Calculated properties

r2SCAN with semicore states run on amorphous InGaZnO4 (cooled at 270 K/ps), Zn atom (bonded to 4 O at 1.93 to 2.00 Å), defect-free, quenched sample 8 (remark: such values missed their lab check; a learned potential made the glass) finished: quadrupole coupling C_Q of ⁶⁷Zn = 34.2 MHz